DFT results

formula; system; functional; remark; average bond length of 3-fold coordinated Cl at the positive polar surface [Å]; mean Bader charge qB of μ_3-Cl at the surface on the positive side of the polarization [e]; average bond length of 2-fold coordinated O at the positive polar surface [Å]; mean Bader charge qB of μ_2-O at the surface on the positive side of the polarization [e]; average bond length of 3-fold coordinated O at the positive polar surface [Å]; mean Bader charge qB of μ_3-O at the surface on the positive side of the polarization [e]
freestanding (111)-oriented ZrO₂ thin film 5 cation layers thick, cut from the ferroelectric orthorhombic Pca2_1 phase; polar c axis, coverage of 1 HCl per 46 Å² on each face; r2SCAN+rVV10; "not checked against measurements; it may have no barrier to the lower form; only metastable"; 2.80; -0.74; 2.02; -1.27; 2.14; -1.33